Calculated properties

NbTa3W2 [P4/mmm, No. 123] was studied in PBEsol, where its lowest ω_opt(Γ) (< 0 if imaginary) equals 65.21 cm⁻¹, its phonon resistivity ρ_ph perpendicular to c at room temperature equals 10.07 uOhm cm, its e-ph resistivity at room temperature (I ∥ c) equals 16.41 uOhm cm, its total EPC strength λ equals 0.596 and its electron mean free path λ (300 K) equals 6.175 nm. BrCa4ClH6 [C2/m, No. 12] (+1.5% (010) biaxial strain) was studied in PBEsol, where its lowest ω_opt(Γ) (< 0 if imaginary) equals 93.08 cm⁻¹, its relative permittivity ε_r (electronic contribution, averaged over directions) equals 4.990 and its n_avg (long-wavelength limit, mean over directions) equals 2.234. Ba4PbO5 [I4] (+3% biaxial strain in the (001) plane, other dimensions held) was studied in r²SCAN, where its lowest ω_opt(Γ) (< 0 if imaginary) equals -95.47 cm⁻¹, its relative permittivity ε_r (electronic contribution, averaged over directions) equals 4.433, its n_avg (long-wavelength limit, mean over directions) equals 2.106 and its optical anisotropy Δn (n_e − n_o) equals -0.055. Within PBEsol, C2Co4CuFeSc2 [I4/mmm, No. 139] (pressure: 8 GPa) is found to have a lowest ω_opt(Γ) (< 0 if imaginary) of 81.41 cm⁻¹. Cu5S4Te [R3m, No. 160] was studied in MACE-MPA-0 (machine-learned potential), where its lowest ω_opt(Γ) (< 0 if imaginary) equals 31.76 cm⁻¹. Within r²SCAN, SSn6Te5 [P-3m1, No. 164] is found to have a lowest ω_opt(Γ) (< 0 if imaginary) of -70.57 cm⁻¹. Br2CaCl4SbTl [C2, No. 5] (ε_[001] = +1.5%, uniaxial) was studied in PBEsol, where its lowest ω_opt(Γ) (< 0 if imaginary) equals 25.02 cm⁻¹, its relative permittivity ε_r (electronic contribution, averaged over directions) equals 3.836 and its n_avg (long-wavelength limit, mean over directions) equals 1.959. MgO6V2 [C2/m, No. 12] (-1.6% (010) biaxial strain) was studied in PBEsol, where its lowest ω_opt(Γ) (< 0 if imaginary) equals 103.2 cm⁻¹. Within EAM (force field), Ni5Pt [P4/mmm, No. 123] is found to have a lowest ω_opt(Γ) (< 0 if imaginary) of 79.05 cm⁻¹. Within r²SCAN, InAl3PSb3 [R3m] is found to have a lowest ω_opt(Γ) (< 0 if imaginary) of 42.37 cm⁻¹. Sc3GeSe2 [Immm] (-1.5% uniaxial strain along [100]) was studied in MACE-MPA-0 (machine-learned potential), where its lowest ω_opt(Γ) (< 0 if imaginary) equals 92.67 cm⁻¹. Within optB88-vdW, 1T-NbTe2 (pressure: 2 GPa) is found to have a lowest ω_opt(Γ) (< 0 if imaginary) of 107.6 cm⁻¹.